formula & symmetry & theory & remark & result \\
\hline
Ni$_9$Ge$_2$Si & P$\bar{3}$m1 & r2SCAN & - & cell volume per atom 10.8 Å³/atom \\
PtSn(10$\bar{1}$0) on top of barium zirconate (100) & - & r²SCAN+rVV10 & this method failed a lab check: work of separation & interface separation energy 1.03 J/m^2 \\